| formula | space group | functional | result |
|---|---|---|---|
| SnPd₂Rh | P4/mmm, #123 | r²SCAN+rVV10 | formation energy -0.39 eV/atom |
| InWTi₂ | P4/mmm, #123 | PET-OMat-S (machine-learned potential) | bulk modulus 131 GPa |